PBEsol ΔSCF on r²SCAN+rVV10 geometries gives a surface N atom (bonded to 3 H and Si; donating 2 H bonds to Cl, donating an H bond to N; 0.9 Å below the adsorbate-free surface's top heavy atom) beside intact adsorbed TaCl5 on non-crystalline Si$_3$N$_4$ functionalized with NH$_2$ at 4.3 groups/nm² and NH at 4.3 groups/nm² (coverage 0.86 per nm²) (remark: its lab check passed, but had no case like this; one small patch, and a learned potential made the glass; the surface is metastable, as it has a lower form; a bond of the surface opens) a core-level N 1s binding energy (from the vacuum level of the adsorbate-free surface, calibrated to one measured line) of 403.64 eV and a core-level N 1s binding-energy shift (relative to the substrate's own line) of 2.48 eV.
HSE06 ΔSCF on r²SCAN+rVV10 geometries gives an N atom (in C6H20HfN3O3Sn; bonded to 2 C and Hf; one of 2 alike) of the adsorbed product of the step Sn-O-H* + Hf(NMe2)4 → Sn-O-Hf(NMe2)3* + HNMe2 (earlier: SnCl4 binds at O-H and loses Cl as HCl, then H2O replaces the grafted group's Cl with OH, releasing HCl (three times)) on α-cristobalite SiO2(101) with 4.9 single silanols per nm² (coverage 0.61 per nm²) (remark: its lab check passed, but had no case like this; the product may have lower forms) a core-level N 1s binding energy (from the vacuum level of the adsorbate-free surface, calibrated to one measured line) of 403.33 eV.